Computed values

r2SCAN+rVV10 predicts that I-42d CuGaTe2(110) on P42/mnm MgF2(101) has an interfacial work of separation of 0.204 J/m^2, a minimum interfacial distance of 2.18 Å and an interface dipole of -0.163 eV.
r2SCAN+rVV10 predicts that ZrSiO4(110) on BaSnO3(100) has an interfacial work of separation of 1.07 J/m^2, a minimum interfacial distance of 2.00 Å and an interface dipole of 1.52 eV.